DFT results

The reaction O-H* + InMe3 → O-InMe2* + CH4 (InMe3 = trimethylindium) at a full inhibitor layer of (dimethylamino)trimethylsilane (bound by SiMe3(NMe2) + H* → SiC3H9* + C2H7N; 2.8 per nm²) on OH-terminated amorphous SiO2 (4.1 OH nm⁻²) (supercell area of 1.45 nm²) was studied in HSE06-D3(BJ)//r2SCAN+rVV10 (remark: not checked against measurements; one patch of a glass that a learned potential made; the slab has a lower form), where its apparent barrier (transition state vs. separated reactants) equals 0.82 eV, its transition-state energy relative to the adsorbed state equals 1.43 eV, its ΔETS, inhibited minus uninhibited surface, each at its best site equals 1.39 eV, its reaction energy to the adsorbed products, relative to the separated reactants equals -0.66 eV and its reaction energy between isolated reactants and isolated products equals -0.99 eV.